{"formula": "amorphous In-Ga-Zn oxide (In:Ga:Zn = 5:1:3)", "case": "O atom (bonded to 1 In, 1 Ga and 1 Zn; 2.45 Å from the defect) at interstitial H (charge -1; as H on metal; nearest metals In at 2.0 Å, In at 2.1 Å, In at 2.3 Å, Zn at 2.8 Å and Ga at 3.4 Å)", "xc": "HSE06 on r2SCAN geometries", "remark": "such values missed their lab check; a learned potential made the glass; usually not the lowest form at this charge", "nuclear quadrupole coupling constant C_Q of ¹⁷O [MHz]": 5.80}
{"formula": "the gas-phase dissociation RhO(OH)2⁺ → RhO(OH) + OH⁺", "xc": "ωB97M-V//ωB97X-D3(BJ)", "remark": "not checked against measurements; a ground state's spin is unsure", "dissociation energy at 0 K [eV]": 5.67}
{"formula": "β-Si3N4(0001) surface with 6.0 NH2 and 6.0 NH groups per nm²", "case": "surface Si atom (bonded to 4 N; 1.4 Å below the surface's top heavy atom; one of 9 alike)", "xc": "r2SCAN+rVV10", "minimum Si–N bond length [Å]": 1.71, "longest Si-N bond distance [Å]": 1.73}
{"formula": "substitutional Si on W sites at the WSi2(110)/TaN(0001) interface (tetragonal WSi2, Ta-terminated WC-type TaN)", "case": "interface area per antisite atom 0.71 nm², commensurate at 4:9 surface cells, 0.2° twist, TaN strains 3.1% / 2.3%", "xc": "RPBE", "remark": "the same calculation in r2SCAN missed its lab check; an idealized interface, with no sites tried inside the TaN; the conductor would break within itself first", "Rice–Wang strengthening energy per antisite atom on the WSi2 fracture surface (positive if strengthening, negative if embrittling) [eV]": -0.71}